Simulation summary

At the PBE+D3(BJ) level, SSeW (P-6m2, no. 187) (-2.4% biaxial strain in the (0001) plane) shows a m$_e$* of 0.47 m_e.
According to GGA-PBE, Ge2TiSnO6 (R3m) has a m$_e$* of 1.35 m_e.
At the DFT-LDA level, BiLi$_2$NbO$_6$ (R3, no. 146) shows a m$_e$* of 0.63 m_e.
According to WC, GaInS$_2$ (P-6m2, no. 187) has a m$_e$* of 0.15 m_e.
At the r²SCAN+D4 level, RbKCa2F6 (Fm-3m) (+2% uniaxial strain along [001]) shows a m$_e$* of 0.54 m_e.
According to GGA-PBE, AlInN$_4$Sc$_2$ (Cmmm, no. 65) (remark: doubtful) has a m$_e$* of 0.29 m_e.
At the PBE+D3 level, MgCdZnS3 (P3m1) shows a m$_e$* of 0.19 m_e.
According to GGA-PBE, GaInN$_8$Sc$_2$Y$_4$ (Pm, no. 6) has a m$_e$* of 0.33 m_e.
According to DFT-LDA, GeO$_4$Zn$_3$ (R3m, no. 160) (remark: doubtful: the gap is so narrow that the bands may be inverted) has a m$_e$* of 0.16 m_e.
At the GGA-PBE level, Ag$_6$GeMoS$_8$ (Pm, no. 6) shows a m$_e$* of 0.94 m_e.
According to vdW-DF-cx, STeW (R3m, no. 160) (at 4 GPa) has a m$_e$* of 0.41 m_e.
At the PBE+D3(BJ) level, In$_4$SSe$_3$ (P3m1, no. 156) (+1.5% biaxial strain in the (0001) plane, other dimensions held) (remark: doubtful: the gap is so narrow that the bands may be inverted) shows a m$_e$* of 0.07 m_e.
At the r2SCAN meta-GGA level, Cd$_2$MgTe$_4$Zn (Cm, no. 8) shows a m$_e$* of 0.13 m_e.
According to GLLB-SC, Cd$_4$S$_3$Se (P3m1, no. 156) (-0.5% biaxial strain in the (0001) plane) has a m$_e$* of 0.15 m_e.
At the r2SCAN meta-GGA level, AlIn$_3$N$_4$ (Pm, no. 6) (+2% uniaxial strain along [100]) shows a m$_e$* of 0.10 m_e.
At the LDA (VWN) level, cubic HfO$_2$ (Fm-3m, no. 225) shows a m$_e$* of 0.79 m_e.
At the GGA-PBE level, AlN$_2$Sc (C2/m, no. 12) shows a m$_e$* of 0.57 m_e.
According to DFT-LDA, GaIn2AlO6 (#146) has a m$_e$* of 0.23 m_e.
According to PBE+D3(BJ), AgBiSbCl (R3m) (at 1 GPa) has a m$_e$* of 0.25 m_e.
At the r²SCAN+D4 level, Al4Se3S (P3m1) shows a m$_e$* of 0.74 m_e.
At the r2SCAN meta-GGA level, CdGe$_2$O$_4$Zn (Cm, no. 8) shows a m$_e$* of 1.07 m_e.
At the DFT-LDA level, O$_4$SiTi (I-4, no. 82) (remark: doubtful) shows a m$_e$* of 3.65 m_e.
In the lab, O2Sn (P42/mnm) shows an electron mass of 0.3 m_e (density-of-states). According to DFT-LDA, rutile O$_2$Sn has a m$_e$* of 0.19 m_e.
At the GGA-PBEsol level, a 2D slab of Ga$_4$S$_2$SeTe shows a m$_e$* of 0.19 m_e.
According to r2SCAN meta-GGA, ScPb2TaO6 (Amm2) has a m$_e$* of 1.05 m_e.
At the LAK level, cubic Br$_3$CsPb (-0.75% biaxial strain in the (001) plane) shows a m$_e$* of 0.25 m_e.
At the GGA-PBEsol level, GeO$_6$Si$_2$ (C222, no. 21) (+3% uniaxial strain along [001]) shows a m$_e$* of 0.53 m_e.
At the GGA-PBE level, raspite (PbWO4) (P21/c) (+1% uniaxial strain along [100], other dimensions held) (remark: doubtful) shows a m$_e$* of 1.63 m_e.
According to r2SCAN meta-GGA, InAlO3 (R32) (+1% biaxial strain in the (0001) plane, other dimensions held) has a m$_e$* of 0.28 m_e.
At the MS2 level, O$_3$SbSc (R-3, no. 148) shows a m$_e$* of 0.74 m_e.
According to r2SCAN meta-GGA, chalcopyrite AgAlTe$_2$ (-0.8% biaxial strain in the (001) plane) has a m$_e$* of 0.13 m_e.
At the GGA-PBE level, Ga3P2As (P3m1) shows a m$_e$* of 0.07 m_e.